r²SCAN+rVV10 predicts that the ligand transfer F* + Al(C2H5)3 → C2H5* + AlF(C2H5)2, which hands C2H5 to a top Si atom (originally bonded to 3 O and 1 F) on F-covered amorphous SiO$_{2}$ (4.1 F atoms/nm²) (surface unit cell of 1.45 nm²) (remark: one patch of a glass that a learned potential made; the surface is metastable, as it has a lower form) has a zero-point correction to the activation barrier (from the adsorbed state) of 0.01 eV, a zero-point correction to the transition-state energy (relative to the separated reactants) of 0.03 eV, a zero-point correction to the adsorption energy before reaction of 0.03 eV and a zero-point correction to the reaction energy (from the separated reactants to the separated products) of 0.03 eV.

r²SCAN+rVV10 predicts that the etch step (*Ge)(*GeF)GeF2 + HCl(g) → (*Ge)GeClF2 + *GeHF (HCl breaking the Ge-Ge chain bond; once the site has reacted with 1 F2) on fluorine-terminated germanium (110) with one Ge-F bond per top-layer atom (1.36 nm² supercell) has a zero-point correction to the activation barrier (from the adsorbed state) of -0.07 eV, a zero-point correction to the transition-state energy (relative to the separated reactants) of -0.02 eV, a zero-point correction to the adsorption energy before reaction of 0.05 eV and a zero-point correction to the reaction energy (from the separated reactants to the product) of 0.07 eV.